crystal	space group	system	theory	remark	result
BiSbS<sub>3</sub>	-	Pb substituting for Bi (Pb<sub>Bi</sub>) in a sheet, 1 in 4	r2SCAN	doubtful: the moment doesn't fit the electron count, so bands are partly filled on this k-mesh	net spin magnetic moment per cell 0.778 Bohr magnetons; maximum atom-resolved spin moment 0.101 Bohr magnetons
Sn<sub>3</sub>N<sub>4</sub>	#141	In substituting for Sn (In<sub>Sn</sub>) (6-fold site), 1 in 12	PBEsol	doubtful: the moment doesn't fit the electron count, so bands are partly filled on this k-mesh	net spin magnetic moment per cell 0.746 Bohr magnetons; maximum atom-resolved spin moment 0.074 Bohr magnetons
TiSn<sub>2</sub>S<sub>4</sub>Se<sub>2</sub>	#156	Al substituting for Sn (Al<sub>Sn</sub>) (next to 3 S and 3 Se), 12.5% Al	r2SCAN+D3(BJ)	doubtful	net spin magnetic moment per cell 0.171 Bohr magnetons; maximum atom-resolved spin moment 0.023 Bohr magnetons
ordered Cr<sub>2</sub>S<sub>1.5</sub>Se<sub>1.5</sub>	#146	neutral Cr vacancy (V<sub>Cr</sub>) (site 2 of 4), 30-atom cell	r2SCAN	doubtful: the moment doesn't fit the electron count, so bands are partly filled on this k-mesh	net spin magnetic moment per cell 1.035 Bohr magnetons; maximum atom-resolved spin moment 2.998 Bohr magnetons
AlGaNP	#160	Si substituting for P (Si<sub>P</sub>), 1 in 7	HSE06+D4	doubtful	net spin magnetic moment per cell 0.250 Bohr magnetons; maximum atom-resolved spin moment 0.047 Bohr magnetons
Ge4S7Se	P3m1	P substituting for S (site 2 of 7), 3.57% P	HSE06	doubtful	net spin magnetic moment per cell 0.500 Bohr magnetons; maximum atom-resolved spin moment 0.207 Bohr magnetons
CaC2	I4/mmm	neutral C vacancy, 48-atom cell	r2SCAN	doubtful: the moment doesn't fit the electron count, so bands are partly filled on this k-mesh	net spin magnetic moment per cell 2.148 Bohr magnetons; maximum atom-resolved spin moment 1.527 Bohr magnetons
LiNbO<sub>2</sub>	#194	Ti substituting for Nb (Ti<sub>Nb</sub>), 25% Ti	TPSS	-	net spin magnetic moment per cell 0.980 Bohr magnetons; maximum atom-resolved spin moment 0.588 Bohr magnetons
ordered ZnS<sub>0.5</sub>Se<sub>0.5</sub>	#160	In substituting for Zn (In<sub>Zn</sub>) (next to 3 S and 1 Se), 1 in 14	PBEsol	-	net spin magnetic moment per cell 0.924 Bohr magnetons; maximum atom-resolved spin moment 0.228 Bohr magnetons
ZrSiC<sub>2</sub>	#186	Sc substituting for Zr (Sc<sub>Zr</sub>), 25% Sc	rSCAN	doubtful: the moment doesn't fit the electron count, so bands are partly filled on this k-mesh	net spin magnetic moment per cell 0.673 Bohr magnetons; maximum atom-resolved spin moment 0.187 Bohr magnetons
ordered Ga<sub>0.5</sub>Al<sub>0.5</sub>As<sub>0.75</sub>Sb<sub>0.25</sub>	#160	neutral As vacancy (V<sub>As</sub>) (next to 4 Al), 32-atom cell	WC	doubtful	net spin magnetic moment per cell 0.091 Bohr magnetons; maximum atom-resolved spin moment 0.006 Bohr magnetons
GeSi<sub>2</sub>N<sub>4</sub>	#9	Bi substituting for Ge (Bi<sub>Ge</sub>), 1 in 4	SCAN	-	net spin magnetic moment per cell 1 Bohr magnetons; maximum atom-resolved spin moment 0.199 Bohr magnetons
PbSi2N4	I-42d	Sb substituting for Pb, 1 in 4	RPBE	doubtful	net spin magnetic moment per cell 0.421 Bohr magnetons; maximum atom-resolved spin moment 0.070 Bohr magnetons
ordered Ga<sub>0.75</sub>Al<sub>0.25</sub>P<sub>0.75</sub>As<sub>0.25</sub>	#160	neutral Ga vacancy (V<sub>Ga</sub>) (site 2 of 3), 32-atom cell	revPBE	doubtful	net spin magnetic moment per cell 0.161 Bohr magnetons; maximum atom-resolved spin moment 0.034 Bohr magnetons
CdSnO3	C2/m	N substituting for O (next to 3 Cd and 1 Sn), 16.7% N	mBJ	-	net spin magnetic moment per cell 1 Bohr magnetons; maximum atom-resolved spin moment 0.747 Bohr magnetons
ordered In<sub>0.5</sub>Ga<sub>0.5</sub>S<sub>0.25</sub>Se<sub>0.75</sub>	#156	P substituting for S (P<sub>S</sub>), 1 in 4	PBE+D3(BJ)	doubtful: the moment doesn't fit the electron count, so bands are partly filled on this k-mesh	net spin magnetic moment per cell 0.555 Bohr magnetons; maximum atom-resolved spin moment 0.065 Bohr magnetons
ordered GaP<sub>0.6</sub>As<sub>0.4</sub>	#8	neutral As vacancy (V<sub>As</sub>) (site 1 of 2), 30-atom cell	rSCAN	doubtful	net spin magnetic moment per cell 0.111 Bohr magnetons; maximum atom-resolved spin moment 0.016 Bohr magnetons
Al4SeS3	P3m1	P substituting for Se, 1 in 4	PBE+D3(BJ)	doubtful	net spin magnetic moment per cell 0.939 Bohr magnetons
α-GeTe	-	neutral Ge on the Te site (Ge<sub>Te</sub>), 32-atom cell	PBEsol	doubtful	net spin magnetic moment per cell 0.043 Bohr magnetons
ordered In<sub>0.5</sub>Ga<sub>0.5</sub>P<sub>0.5</sub>As<sub>0.5</sub>	#160	Ge substituting for In (Ge<sub>In</sub>), 1 in 7	LDA	doubtful	net spin magnetic moment per cell 0.000 Bohr magnetons; maximum atom-resolved spin moment 0.000 Bohr magnetons
ordered Ga<sub>0.5</sub>Al<sub>0.5</sub>N	#156	C substituting for N (C<sub>N</sub>) (next to 3 Al and 1 Ga), 1 in 18	AM05	-	net spin magnetic moment per cell 0.997 Bohr magnetons; maximum atom-resolved spin moment 0.342 Bohr magnetons
Al<sub>3</sub>NPAs	#156	Te substituting for P (Te<sub>P</sub>), 1 in 4	r2SCAN	doubtful	net spin magnetic moment per cell 0.081 Bohr magnetons; maximum atom-resolved spin moment 0.012 Bohr magnetons
Ga<sub>2</sub>AlN<sub>3</sub>	#8	neutral N vacancy (V<sub>N</sub>) (site 3 of 6), 36-atom cell	r2SCAN	-	net spin magnetic moment per cell 1 Bohr magnetons; maximum atom-resolved spin moment 0.069 Bohr magnetons
tetragonal MgF<sub>2</sub>	-	neutral native F interstitial (F<sub>i</sub>), 24-atom cell	r2SCAN	-	net spin magnetic moment per cell 1 Bohr magnetons; maximum atom-resolved spin moment 0.454 Bohr magnetons
zinc-blende CdTe	-	neutral Cd on the Te site (Cd<sub>Te</sub>), 32-atom cell	PBE	doubtful: the moment doesn't fit the electron count, so bands are partly filled on this k-mesh	net spin magnetic moment per cell 1.75 Bohr magnetons; maximum atom-resolved spin moment 0.119 Bohr magnetons
Mn<sub>2</sub>TiSnO<sub>6</sub>	#146	Sc substituting for Ti (Sc<sub>Ti</sub>), 1 in 4	r2SCAN	-	net spin magnetic moment per cell 0.997 Bohr magnetons; maximum atom-resolved spin moment 4.154 Bohr magnetons
K<sub>4</sub>PtGeF<sub>12</sub>	#164	neutral native F interstitial (F<sub>i</sub>), 36-atom cell	PBEsol	-	net spin magnetic moment per cell 1 Bohr magnetons; maximum atom-resolved spin moment 0.431 Bohr magnetons
1T-SnSe<sub>2</sub>	-	In substituting for Sn (In<sub>Sn</sub>), 1 in 9	PBEsol+D3(BJ)	doubtful	net spin magnetic moment per cell 0.481 Bohr magnetons; maximum atom-resolved spin moment 0.040 Bohr magnetons
ordered Ba<sub>0.5</sub>Sr<sub>0.5</sub>TiO<sub>3</sub>	#160	neutral Ti vacancy (V<sub>Ti</sub>) (site 2 of 2), 30-atom cell	optB88-vdW	-	net spin magnetic moment per cell 4 Bohr magnetons; maximum atom-resolved spin moment 0.802 Bohr magnetons
CuSnF<sub>6</sub>	#2	In substituting for Sn (In<sub>Sn</sub>), 1 in 4	LDA+U	-	net spin magnetic moment per cell 5 Bohr magnetons; maximum atom-resolved spin moment 0.918 Bohr magnetons
LuScB<sub>2</sub>S<sub>6</sub>	#148	Pb substituting for Lu (Pb<sub>Lu</sub>), 1 in 4	SCAN	doubtful	net spin magnetic moment per cell 0.500 Bohr magnetons; maximum atom-resolved spin moment 0.064 Bohr magnetons
Ge2Si3C5	R3m	neutral Si vacancy (site 1 of 3), 40-atom cell	r2SCAN	doubtful	net spin magnetic moment per cell 0.374 Bohr magnetons; maximum atom-resolved spin moment 0.222 Bohr magnetons